First-principles data

## NbV5Mn6 [Cmmm]
r2SCAN results
formation energy: -0.2 eV per atom

## BaTc2O8 [C2/m]
r2SCAN results
formation energy: -2.0 eV per atom

## Cs3Er(PO4)2 [P-3m1]
r2SCAN results
formation energy: -2.8 eV per atom

## Ni₃Zn₂Al [No. 164]
r2SCAN results
formation energy: -0.4 eV per atom

## KYSe₂ [No. 166]
r2SCAN+rVV10 results
formation energy: -2.1 eV per atom

## SrRhAsO₆ [No. 149]
r2SCAN results
formation energy: -1.6 eV per atom

## La₂SiAs [No. 63]
r2SCAN+rVV10 results
formation energy: -1.3 eV per atom

## La₆Cu₂Zn [No. 71]
r2SCAN results
formation energy: -0.1 eV per atom

## Ti₂Ni₂Zn [No. 127]
r2SCAN results
formation energy: -0.4 eV per atom

## C₅H₉NO₃S [No. 2]
r2SCAN+rVV10 results
formation energy: -0.3 eV per atom

## LaIrPN [P4/nmm]
r2SCAN results
formation energy: -1.3 eV per atom

## Rb₂Zn₂Se₂S [No. 12]
r2SCAN+rVV10 results
formation energy: -1.1 eV per atom

## RbNiNpS₃ [No. 11]
r2SCAN+rVV10 results
formation energy: -1.4 eV per atom

## BiGaO3 [Cm]
r2SCAN results
formation energy: -1.7 eV per atom

## SrPdAl [P4/nmm]
r2SCAN results
formation energy: -0.7 eV per atom

## SrCu₂GaAl₂ [No. 63]
r2SCAN results
formation energy: -0.3 eV per atom

## Pd₄Pt [No. 166]
r2SCAN results
formation energy: 0.0 eV per atom

## Ti₄Rh₃Pd₂ [No. 12]
r2SCAN results
formation energy: -0.7 eV per atom

## SrAgSCl [No. 166]
r2SCAN+rVV10 results
formation energy: -1.7 eV per atom

## Ta₃Mo₂B₆ [No. 65]
r2SCAN results
formation energy: -0.7 eV per atom

## MgTiNi2 [P4/mmm]
r2SCAN results
formation energy: -0.3 eV per atom

## ordered Hf₀.₃₇₅Zr₀.₆₂₅N [No. 166]
r2SCAN results
formation energy: -1.9 eV per atom

## Dy₂Fe₁₇C₃ [No. 166]
r2SCAN results
formation energy: -0.1 eV per atom

## Rb₂KV₂F₇ [No. 139]
r2SCAN+U results
formation energy: -3.1 eV per atom